Computed values

| crystal | functional | remark | result |
|---|---|---|---|
| Zn0.75Cd0.25S/Zn0.25Cd0.75S on Zn0.5Cd0.5S(001) | HSE06 with spin–orbit coupling | - | band offset CBM(Zn$_{0.25}$Cd$_{0.75}$S) − CBM(Zn$_{0.75}$Cd$_{0.25}$S) -0.530 eV; band offset VBM(Zn$_{0.75}$Cd$_{0.25}$S) − VBM(Zn$_{0.25}$Cd$_{0.75}$S) 0.0372 eV; calculated energy gap of Zn$_{0.75}$Cd$_{0.25}$S 2.77 eV; calculated energy gap of Zn$_{0.25}$Cd$_{0.75}$S 2.28 eV |
| 1:2 ordered perovskite Ba$_3$MgNb$_2$O$_9$(01$\bar{1}$1) grown on P-AuBr(001) | r2SCAN+rVV10 | - | work of separation (WoS) 0.392 J/m²; closest atomic contact across the interface 2.60 Å; interfacial dipole shift -1.33 eV |
| tetragonal AlGaAs$_2$(112) [zincblende (110)]/hexagonal GaN(11$\bar{2}$0) | r2SCAN+rVV10 with HSE06 band edges | - | band offset VBM(AlGaAs$_2$) − VBM(GaN) 1.35 eV; band offset CBM(AlGaAs$_2$) − CBM(GaN) -0.102 eV |
| W(110)/CaO(001) (rock salt structure) stack | r2SCAN+rVV10 | this method failed a lab check: a work of adhesion's change between two substrates | interfacial cleavage energy 1.12 J/m²; work of adhesion W$_{ad}$ (at most 2γ_metal) 1.12 J/m²; contact angle θ 136 deg |
| cubic LiCl(100)/B2 TlCl(100) | r2SCAN+rVV10 with HSE06 band edges | - | band offset VBM(LiCl) − VBM(TlCl) -2.58 eV; band offset CBM(LiCl) − CBM(TlCl) 3.04 eV |
| tetragonal TaP(103) grown on α-CaF$_2$(111) | r2SCAN+rVV10 | this method failed a lab check: work of separation | work of separation (WoS) 0.630 J/m² |
| orthorhombic Ni$_2$Si(001) grown on monoclinic HfZrO$_4$(001) [ferroelectric hafnia (100)], lattice match 4 | r2SCAN+rVV10 | this method failed a lab check: work of separation | work of separation (WoS) 1.44 J/m² |
| SbZr/a-ZrO$_2$ gate stack | r2SCAN meta-GGA | a learned potential made the glass; this method failed a lab check: effective work function on HfO₂ | gate electrode EWF 3.86 eV |